Calculated properties

formula & symmetry & system & experimental value & functional & remark & result \\
\hline
Ni3Sn & P63/mmc, hexagonal & uniaxially strained by +2.4% along [1-100] & - & vdW-DF-cx & - & near-Fermi-level density of states (DOS, window half-width ≈ 0.2 eV) 0.612 states/eV per atom \\
cubic SnO2 & Pa-3, cubic & uniaxially strained by +1% along [111] & - & rigid-ion Morse (force field) & - & ΔE vs. the undeformed cell 1.055 meV per atom; uniaxial stress σ (positive in tension) 3.043 GPa \\
CdZnS2 & P-4m2, tetragonal & uniaxially strained by +1.6% along [001] & - & r²SCAN & - & V/N 22.4 A^3/atom \\
Cs2CaI2Cl2 & I4/mmm, tetragonal & - & - & vdW-DF3-opt2 & doubtful: the cell and its end members may not have kept one structure & ΔE_mix vs. I4/mmm Cs2CaI4 and I4/mmm Cs2CaCl4 87.06 meV per atom \\
In3Ga2P3Sb2 & R3m, rhombohedral & uniaxially strained by +2% along [1-100] & - & r²SCAN & - & ΔE vs. the undeformed cell 2.676 meV per atom; uniaxial stress σ (positive in tension) 1.583 GPa \\
AgHg2GaSe3S & Cm & - & - & HSE06 & - & harmonic average of the effective mass of holes over crystal directions 0.220 mₑ; ΔE_mix vs. I-42m AgHg2GaSe4 and I-42m AgHg2GaS4 2.833 meV per atom \\
Pb2ZnO2I2 & C2/m, monoclinic & - & - & rVV10 & - & theoretical electronic band gap 2.14 eV \\
Zr2CSi & P63/mmc, hexagonal & - & - & r²SCAN & - & formation energy from the elements -0.87 eV per atom \\
CaAl2Si2-type BaCd2As2 & P-3m1 & at 1 GPa & - & r²SCAN & without LO-TO splitting & top zone-centre optical mode 167 cm⁻¹ \\
Tl2HSBr & P4mm, tetragonal & constrained to the Tl2HSI lattice & - & DSH & - & theoretical minimum direct energy gap 3.161 eV \\
K3RbBeAs2 & R3m, rhombohedral & - & - & PBEsol & - & formation energy from the elements -0.38 eV per atom \\
CdS & R3m & - & CdS (phase not stated): band gap = 2.4 eV (bulk macrocrystals) & HSE06 & - & theoretical electronic band gap 2.17 eV \\
MgCd2ZnSe4 & Cm, monoclinic & - & - & r²SCAN+D3(BJ) & - & formation energy from the elements -0.92 eV per atom \\
AgCuAl2 & I-4m2, tetragonal & constrained to the AgCuZn2 lattice & - & HISS+SOC & - & theoretical electronic band gap 0.00 eV \\
wurtzite SiGe & - & - & - & GFN1-xTB (tight binding) & - & V/N 23.2 A^3/atom \\
B19 TiPt & - & - & - & r²SCAN & - & lowest optical phonon frequency at Γ (imaginary shown as negative) 70.52 cm⁻¹ \\